Compound, Symmetry, Case, Theory, Remark, Result
amorphous InGaZnO4, -, "Ga atom (with a share of the trapped electrons; neighbours O at 1.83, 1.89 and 1.91 Å; nearest metal In at 2.66 Å; 1.68 Å from the defect) at an O vacancy (charge 0; the missing O was bonded to 1 In, 1 Ga and 1 Zn; nearest metals In at 1.6 Å, Ga at 1.7 Å, Zn at 2.2 Å, Zn at 3.0 Å and Ga at 3.6 Å)", r2SCAN ΔSCF, not checked against measurements; a learned potential made the glass, core-level Ga 2p binding-energy shift (relative to its element's mean in the defect-free film) 0.04 eV
β-trisilicon tetranitride, #176, "Se incorporated on the N sublattice (Se(N)), nitrogen site having 3 silicon neighbours, mean distance 1.74 Å, excess of spin-up over spin-down worth 0 μB at charge +1 and 1 μB at charge 0, charge 0 relaxed to a metastable form", HISS, "one charge is never the lowest (negative U); from an extrapolated curve; such barriers missed their lab check, and real ones can be far lower", classical capture barrier from the configuration-coordinate curves (electron capture at charge +1) 0.00 eV; Marcus capture barrier (electron capture at charge +1) 0.01 eV; Marcus capture barrier (hole capture at charge 0) 1.89 eV
gas-phase dissociative ionization e⁻ + SnF4(thf) → SnF4⁺ + THF + 2 e⁻, -, thf: tetrahydrofuran, B2GP-PLYP-D3(BJ)//ωB97X-D3(BJ), not checked against measurements, thermochemical threshold energy at 0 K 15.34 eV
rutile tin(IV) oxide, -, "interstitial Fe atom (Fe(i)), isotropic average, defect density 1e20 cm-3, +3 charge state, 5 unpaired spins, electron-phonon scattering not included", r2SCAN + T-matrix and Boltzmann transport, this method missed its lab check on dopants that give free carriers; the defect's scattering is probably a little low; leaves out scattering by the defect's spin or reorientation, lattice thermal conductivity at 300 K (free paths limited by boundaries to 20 nm) 8.44 W/(m K); lattice thermal conductivity at 300 K (free paths limited by boundaries to 100 nm) 13.4 W/(m K); lattice thermal conductivity at 300 K (free paths limited by boundaries to 1000 nm) 19.7 W/(m K)
alpha-aluminium oxide, -, P incorporated on the Al sublattice (P(Al)), DD-RSH-CAM, -, "distance from the P atom to its nearest neighbour, O (charge +2) 1.67 Å; displacement of the P atom from the lattice site (charge +2) 0.11 Å; distance from the P atom to its nearest neighbour, O (charge 0) 1.67 Å; displacement of the P atom from the lattice site (charge 0) 0.33 Å; distance from the P atom to its nearest neighbour, O (charge -2) 1.92 Å; displacement of the P atom from the lattice site (charge -2) 0.88 Å"
gaseous MeCHO, -, name: acetaldehyde, ωB97M-V//ωB97X-D3(BJ), -, change in the cation's energy on relaxing from the neutral's geometry -0.04 eV
H loss from CH3C* to give CH2C* and H* on the Si-terminated (210) facet of TiSi (axis convention b < c < a), -, -, rev-vdW-DF2, not checked against measurements, reaction energy (each species adsorbed separately) 0.32 eV
the reaction HCl* + O* → OH* + Cl* on Rh(111), -, -, r2SCAN+rVV10//rev-vdW-DF2, not checked against measurements; the slab's lower magnetic state isn't used, reaction energy (each species adsorbed separately) -1.45 eV